Simulation summary

a-HfO2 slab with 6.7 surface OH per nm², reaction [C4H10O3P]H* + HfCp(NMe2)3 → [C4H10O3P]Hf(C5H5)(NMe2)2* + HNMe2 (HfCp(NMe2)3 = (cyclopentadienyl)tris(dimethylamido)hafnium) at a full inhibitor layer of butylphosphonic acid (bound by BuPO3H2 + OH* → PC4H10O3* + H2O; 3.3 per nm²), at a gas pressure of 10 Pa, in a 1.19 nm² simulation cell by transition-state theory on optB88-vdW//r2SCAN+rVV10 (remark: not checked against measurements; from a constrained structure, not a true saddle; one patch of a glass that a learned potential made; the top may be a constrained point on the way into the layer; with estimated vibrations) -> log10 of the net rate per site in s⁻¹, ignoring competing reactions (150 °C) 3.1, log10 of the net rate per site in s⁻¹, ignoring competing reactions (250 °C) 1.2, log10 of the net rate per site in s⁻¹, ignoring competing reactions (350 °C) -0.2
penetration of atomic carbon into the silicon-terminated (112) surface of tetragonal-phase WSi2, carbon at 1.2 atoms per nm², moving from its lowest energy minimum at depths up to 2.15 Å to its lowest at depths of 2.15 to 4.3 Å by BEEF-vdW + harmonic transition-state theory on rescaled rev-vdW-DF2 geometries and vibrations (remark: not checked against measurements; the saddle leads to a state with a displaced host atom) -> log10 of the rate constant in s⁻¹ (200 °C) -4.1, log10 of the rate constant in s⁻¹ (300 °C) -1.1, log10 of the rate constant in s⁻¹ (400 °C) 1.1